DFT results

NiCl₂ + SiH₃ → NiCl + SiH₃Cl (abstraction, gas phase) was studied in ωB97M-V//ωB97X-D3(BJ) (remark: this method missed its lab check on transition metals' reaction enthalpies), where its molar reaction enthalpy Δ_rH at T = 298 K equals -114.7 kJ mol⁻¹, its reaction Gibbs free energy (T = 100 °C, p = 1 bar) equals -112.1 kJ mol⁻¹, its reaction Gibbs free energy (T = 200 °C, p = 1 bar) equals -111.7 kJ mol⁻¹, its reaction Gibbs free energy (T = 300 °C, p = 1 bar) equals -111.4 kJ mol⁻¹ and its reaction Gibbs free energy (T = 400 °C, p = 1 bar) equals -111.1 kJ mol⁻¹.

the gas-phase reaction CoHI → Co + HI was studied in ωB97M(2)//PBE0-D3(BJ) (remark: not checked against measurements; spin-orbit coupling is treated only roughly), where its ΔH(298 K) of reaction equals 205.5 kJ mol⁻¹.

the gas-phase reaction CH3CH2SH + SiH(NH2)3 → H2 + Si(NH2)3(SCH2CH3) (second reactant: a molecular model of a hydride on nitride; surface modeled: silicon nitride) was studied in PBE0-D3(BJ)//ωB97X-D3(BJ) (remark: not checked against measurements), where its molar reaction enthalpy Δ_rH at T = 298 K equals -57.4 kJ mol⁻¹.

Within rev-vdW-DF2//PBE0-D3(BJ), the gas-phase reaction MoOF2 → MoF2 + O (remark: not checked against measurements) is found to have an enthalpy change for the reaction at 298 K of 731.0 kJ mol⁻¹.